Computed values

With PET-OMat-S (machine-learned potential), we obtain for Cr3Re4 in I4/mmm an elastic constant C44 of 118.0 GPa, a Poisson's ratio (Hill average) of 0.348, a longitudinal speed of sound in a polycrystal of 5.253 km/s, a transverse speed of sound in a polycrystal of 2.538 km/s and an elastic Debye temperature of 356.0 K.
With r²SCAN+rVV10, we obtain for IrPt4Al5 in P4/mmm a volume of 14.1 Å³/atom.
With DFT-r2SCAN, we obtain for CdTl4P4Se in R3m (uniaxial strain ∥ [1-100]: +1.2%) an energy relative to the unstrained cell of 0.778 meV/atom and a uniaxial stress, positive in tension of 0.802 GPa.
With Stillinger-Weber (force field), we obtain for CdHg7S5Se3 in P3m1 a bulk modulus of 61 GPa.
With DFT-PBEsol, we obtain for Al4AsSb3 in Pc a hole mass (harmonic mean over directions) of 0.192 m_e and an energy relative to the I-42m order of 3.893 meV/atom.
Calculations on Zn4Sn3SiAs8 in C2 with DFT-r2SCAN yield a volume of 24.4 Å³/atom.
Calculations on Mg2Sc2S3Te2 in P-3m1 with r²SCAN+D3(BJ) yield a mean electron mass of 2.13 m_e.
Calculations on Pb2Y2ZnW2O12 in R-3 (biaxial ε_∥ = -0.5%, (0001) plane) with DFT-r2SCAN yield a volume of 12.6 Å³/atom.
Calculations on the Y-Zn-Ga compound Y9ZnGa2 in Cmmm with HISS yield a calculated band gap of 0.00 eV.
Calculations on Rh3MnAs4 in Pm with PBEsol+DMFT yield a calculated band gap of 0.00 eV.
Calculations on the yttrium scandium indium nitride YSc4InN6 in P2/m (in the unit cell of YSc4GaN6) with DFT-HSE06 yield a calculated band gap of 1.51 eV.
With r²SCAN+D3(BJ), we obtain for C6H11NO2 in Pna21 a longest distance from O to its first shell of neighbours of 1.265 Å.